UNiSb₂(100) surface in #129, film 8.6 angstroms in thickness by DFT (PBEsol) => calculated electronic band gap 0.00 eV
TiAuZn₂(110) surface in #216, film 11.0 angstroms in thickness by HSE06 hybrid DFT => calculated electronic band gap 0.00 eV
RhNi3Al4 in P4/mmm, (110) surface, 8.2 Å film by r2SCAN+rVV10 => calculated electronic band gap 0.00 eV
TlPtAsO₆(112̄0) surface in #149, film 10.2 angstroms in thickness by HSE12s => calculated electronic band gap 1.89 eV
Pt₂Ni₂Cu₅Al in #5 by HISS => calculated electronic band gap 0.00 eV
Pt₅Zn₂Al in #55 by HISS => calculated electronic band gap 0.00 eV
Ag₂GeS₂Te(100) surface in #44, film 4.1 angstroms in thickness by optB88-vdW => calculated electronic band gap 1.50 eV
Y₃CTe(100) surface in #63, film 7.6 angstroms in thickness by SOGGA => calculated electronic band gap 0.00 eV
Cs3NaTe4 in Immm, (100) surface, 8.6 Å film by WC => calculated electronic band gap 0.00 eV
VOF(100) surface in #92, film 9.2 angstroms in thickness by r2SCAN+D3(BJ) => calculated electronic band gap 0.28 eV
Pd₆TeS in #38 by HSE06 hybrid DFT (remark: doubtful: it relaxed to a cell whose proportions differ from the given one's by over 8%) => calculated electronic band gap 0.00 eV
CdHg₄ZnS₆(010) surface in #8, film 12.2 angstroms in thickness by HISS => calculated electronic band gap 2.04 eV
Cu₃ScIn₂O₆ in #12 by LAK => calculated electronic band gap 1.58 eV
InAs in #136 by evGW0@r2SCAN => calculated electronic band gap 0.39 eV [observed: InAs (F-43m): band gap 0.35 eV (bulk)]
ZrNi₂Cu in #139 by HSE03+SOC => calculated electronic band gap 0.00 eV
Zn₅S₂Te₃ in #119 by HSE06 hybrid DFT => calculated electronic band gap 2.06 eV
SrTe₂(100) surface in #140, film 13.8 angstroms in thickness by N12-SX => calculated electronic band gap 1.53 eV
Fe₆ZrGe₄(0001) surface in #166, film 6.6 angstroms in thickness by r2SCAN+rVV10 (remark: not the ground state) => calculated electronic band gap 0.00 eV
PdSnSe3 in P21/m by DFT-LDA => calculated electronic band gap 0.00 eV
Rb₂KOCl(110) surface in #63, film 11.8 angstroms in thickness by optPBE-vdW => calculated electronic band gap 0.56 eV
MoPd₅, (101̄0)-oriented film, ~8 Å thick ({11-20} of the parent hexagonal lattice), outermost Pd replaced by Ni by DFT (PBEsol) => calculated electronic band gap 0.00 eV
LiHTe in Pmc21, (110) surface, 7.4 Å film by HSE06 hybrid DFT => calculated electronic band gap 3.71 eV
HgGa4As4S in R3m by HSE06 hybrid DFT => calculated electronic band gap 1.15 eV
Ta₃W₄Mo(110) surface in #123, film 4.5 angstroms in thickness by HSE06 hybrid DFT => calculated electronic band gap 0.00 eV
KNaLaNbO5 in P4/nmm, (100) surface, 11.5 Å film by r2SCAN+rVV10 => calculated electronic band gap 3.41 eV
AuAgIn in #129 by DFT-LDA => calculated electronic band gap 0.00 eV
TiNb₂Mo(110) surface in #225, film 6.8 angstroms in thickness by HISS => calculated electronic band gap 0.00 eV
NbPd7 in I4/mmm, (100) surface, 7.8 Å film by r2SCAN meta-GGA => calculated electronic band gap 0.00 eV
Al₅GaSi₆P₆ in #8 by DD-RSH-CAM => calculated electronic band gap 1.81 eV
FeCo₄(0001) surface in #166, film 4.0 angstroms in thickness by DFT (PBEsol) => calculated electronic band gap 0.00 eV
MgHg₄Se₅ in #119 by N12-SX => calculated electronic band gap 0.36 eV
ZrV₂Ge₂ in #127 by AM05 => calculated electronic band gap 0.00 eV